Computed values

r2SCAN run on MgVO3 in Cmcm finished: largest spin moment on one atom = 0.789 μB
PBEsol+D3 run on NaAgGa2S4 in I-4, Ag_Ga× (site 1 of 2), 32-atom cell finished: calculated widest gap near the Fermi level = 1.564 eV, calculated gap between filled and empty levels = 0.000 eV
HSE06 run on SnGe4 in C2/m (remark: doubtful) finished: density of states within about 0.4 eV of the Fermi level = 0.085 states/eV per atom
r2SCAN run on Sr2Au2Sb in Immm, (100) surface, 11.4 Å film finished: density of states within about 0.2 eV of the Fermi level = 0.274 states/eV per atom
PBEsol run on FeCoPt2 in I4/mmm finished: formation energy = -0.16 eV per atom
PET-OMat-S (machine-learned potential) run on Cd4SnS4Se in R3m, (11-20) surface, 3.9 Å film finished: surface energy = 0.12 J/m²
SevenNet-0 (machine-learned potential) run on SrSn5Te6 in C2/m finished: bulk modulus = 37 GPa
HSE12 run on CoAg3Cu2 in C2/m finished: calculated band gap = 0.00 eV
r²SCAN+SOC run on Mg2CdHg4Te7 in R3m, neutral Mg vacancy (site 2 of 2), 42-atom cell, from the pure elements (remark: doubtful: it includes the strain energy of another functional's geometry) finished: formation energy = 3.44 eV
LDA run on BaRuRhP2 in I-4m2 finished: density of states within about 0.2 eV of the Fermi level = 0.400 states/eV per atom
r2SCAN run on sodium hydride in Fm-3m, V_Na×, 54-atom cell, H-rich finished: formation energy = 2.94 eV
r2SCAN run on ScVSb in Pnma, (001) surface, 12.6 Å film finished: work function = 3.72 eV
HSE06 run on Mg3VRh4 in P4/mmm (remark: doubtful: the run may have ended in a false, metastable or unconverged electronic or spin state) finished: magnetic moment = 0.13 μB per atom
HSE06 run on Ta3Ti2VC6 in P-1, W_Ta (site 2 of 2), 1 in 6 finished: density of states within about 0.4 eV of the Fermi level = 0.278 states/eV per atom
r2SCAN run on HfZr3V3N7 in R3m finished: density of states within about 0.4 eV of the Fermi level = 0.532 states/eV per atom
PET-OMAD-S+D3(BJ) (machine-learned potential) run on Al2NP in Pmc21 finished: volume = 14.4 Å³ per atom
HSE06+D3(BJ) run on TiSn3S4Se4 in Pm, Al_Sn (site 3 of 3), 1 in 6 finished: substitution energy = -0.57 eV
r2SCAN run on YNb3Fe8 in P3m1, Nb_Fe× (next to 6 Fe, 4 Nb and 2 Y), 36-atom cell finished: mean outward shift of the defect site's first shell of neighbours = 0.055 Å, largest shift of a host atom = 0.087 Å
r2SCAN run on HfTe3Se in Ama2 finished: density of states within about 0.4 eV of the Fermi level = 0.171 states/eV per atom, shear modulus (Hill average) = 24.76 GPa, Young's modulus (Hill average) = 59.06 GPa, energy of mixing from HfTe4 and HfSe4 in the P4/mcc structure = 2.533 meV/atom, Poisson's ratio (Hill average) = 0.193, longitudinal speed of sound in a polycrystal = 3.057 km/s
LDA run on MgHfAs2 in R-3m, (11-20) surface, 5.7 Å film finished: density of states within about 0.2 eV of the Fermi level = 0.515 states/eV per atom
HSE06 run on CdZn5O6 in P31m, neutral Cd-on-Zn antisite (site 1 of 2), 36-atom cell finished: calculated widest gap near the Fermi level = 2.015 eV, calculated gap between filled and empty levels = 2.015 eV
EAM (force field) run on TaCoNi2 in I-4m2 finished: volume = 12.0 Å³ per atom
MACE-MPA-0 (machine-learned potential) run on PdPtGe in P4/nmm finished: elastic constant C44 = 5.46 GPa, Poisson's ratio (Hill average) = 0.439
BEEF-vdW run on Ag5ZnIn in P4/mmm finished: density of states within about 0.4 eV of the Fermi level = 0.336 states/eV per atom